Computed values

rev-vdW-DF2//r2SCAN+rVV10 gives H2 adsorbed on a full inhibitor layer of bis(dimethylamino)dimethylsilane (bound by SiMe2(NMe2)2 → SiC6H17N2* + ½ H2; 1.9 per nm²) on bare Ru(0001) (1.57 nm² cell) (remark: r2SCAN+rVV10 missed its lab check on layers' densities and losses; the reference surface relaxed to a lower form) a molecular adsorption energy (negative if bound) of -0.05 eV.
optB88-vdW//r2SCAN+rVV10 predicts that bis(cyclopentadienyl)ruthenium adsorbed on a full inhibitor layer of 3-hexyne (bound by hexyne → C6H9* + ½ H2; 2.8 per nm²) on clean (100) surface of TiN (lateral cell area: 1.78 nm²) (remark: not checked against measurements; its electronic state is in doubt) has a molecular adsorption energy (negative if bound) of -0.78 eV.
optB88-vdW//r2SCAN+rVV10 predicts that methoxo(methyl)bis(methylcyclopentadienyl)hafnium adsorbed on a full inhibitor layer of trimethoxy(propyl)silane (bound by Si(nPr)(OMe)3 + H* → SiC5H13O2* + CH4O; 2.8 per nm²) on amorphous SiO2 with 4.1×10¹⁴ OH/cm² (lateral cell area: 1.45 nm²) (remark: not checked against measurements; one patch of a glass that a learned potential made; the slab has a lower form) has a molecular adsorption energy (negative if bound) of -1.00 eV.
optB88-vdW//r2SCAN+rVV10 gives dicarbonyl(cyclopentadienyl)(ethyl)ruthenium adsorbed on amorphous Si3N4 with 4.3 NH2 and 4.3 NH per nm² (1.16 nm² cell) (remark: not checked against measurements; one patch of a glass that a learned potential made; the slab has a lower form) a molecular adsorption energy (negative if bound) of -0.93 eV.